DFT results

Calculations on a surface Co atom (bonded to 9 Co, and to 2 Si of the adsorbate; 0.1 Å above the adsorbate-free surface's top heavy atom) beside intact adsorbed Si2H6 on clean Co(0001) (areal coverage of 1.19 per square nanometer) with r2SCAN on r2SCAN+rVV10 geometries (remark: partly dissociated, with a bond stretched by over 18%; at best metastable, as a reacted form is lower) yield a Bader atomic charge q(Co) in the electronic ground state of -0.36 e, a q_Bader(Co) with the core hole (hole charge included) of -0.33 e, a Co local magnetic moment (spin part, ground state) of 1.33 Bohr magnetons and a Co local spin moment in the core-ionized state of 0.26 Bohr magnetons.
With r²SCAN, we obtain for an extra Co atom in amorphous Ga2O3 (charge +3, mean over cells' lowest sites) (remark: a learned potential made the glass) a Bader charge on the Co atom of 1.52 e and a N↑ − N↓ of 3 Bohr magnetons.
With r²SCAN, we obtain for Co_i in amorphous GeSe (net charge 0, mean of the cells) (remark: a learned potential made the glass) a Bader atomic charge of Co at the migration starting point of 0.27 e, a net spin moment at the start of migration of 1 Bohr magnetons, a NN distance of Co (initial state, IS, of the migration path) of 2.29 angstrom and an elastic strain energy of the glass network at the start of migration of 1.25 eV.
With r2SCAN on r2SCAN+rVV10 geometries, we obtain for a Co atom (in C10H9Co2O4; bonded to 3 C and Co, and to 2 Ir of the surface; one of 2 alike) of reacted dicobalt hexacarbonyl tert-butylacetylene (split into C10H9Co2O4 (on Ir), 2 × CO (on Ir) and H (on Ir)) on bare Ir(111) (coverage 0.63 per nm²) (remark: other products may be lower) a Bader atomic charge q(Co) in the electronic ground state of 0.54 e, a q_Bader(Co) with the core hole (hole charge included) of 0.39 e and a ΔN_Bader of the adsorbate (core-hole state minus ground state, overestimates charge transfer) of 0.99.